Crystal, Symmetry, Case, Method, Remark, Substitution energy [eV]
Sb2Se2Te, R3m, "Si substituting for Se (6-fold site), 1 in 14", MS-B86bl, doubtful: it includes the strain energy of another functional's geometry, 2.1
Hg₂Zn₂SeTe₃, #115, "tellurium-site arsenic (As(Te)) (next to 2 Hg and 2 Zn), 1 out of 12", r²SCAN+D4+SOC, doubtful: it includes the strain energy of another functional's geometry, 0.8
1T-vanadium(IV) sulfide, #164, "sulfur-site tin (Sn(S)), 1 out of 18", PET-OMat-S (machine-learned potential), doubtful: it includes the strain energy of another functional's geometry, 1.3
Sc3GaO6, R-3, "Sn substituting for Ga (site 1 of 2), 1 in 4", r²SCAN+rVV10, -, 3.7
Nb₂CN, #187, "nitrogen-site arsenic (As(N)) (site 2 of 2), 1 out of 12", OFR2, doubtful: it includes the strain energy of another functional's geometry, 4.5
MnGaGe, #129, "germanium-site aluminum (Al(Ge)), 1 out of 8", r²SCAN, "doubtful: the cells may be in different spin or electronic states, so their differences needn't come from the stated change", 0.0
BaCaCdAs₂, #36, "barium-site lanthanum (La(Ba)), 1 out of 6", vdW-DF-C09, doubtful: it includes the strain energy of another functional's geometry, 0.7
Cs₃FeBr₅, #140, "bromine-site chlorine (Cl(Br)) (next to 1 Fe), 1 out of 20", HSE, -, -0.4
Sn₄S₃Se₅, #156, "selenium-site iodine (I(Se)) (site 2 of 5), 1 out of 15", rSCAN, doubtful: it includes the strain energy of another functional's geometry, 0.4
Cr23C6-type Co₂₀Al₃B₆, -, "boron-site oxygen (O(B)), 1 out of 6", r²SCAN+rVV10, -, 0.4
MgNi2O4, I41/amd, "Ga substituting for Mg, 1 in 4", HSE, doubtful: it includes the strain energy of another functional's geometry, 1.1
Co₃Ag, #187, "silver-site magnesium (Mg(Ag)), 1 out of 9", PET-OMat-S (machine-learned potential), -, -1.0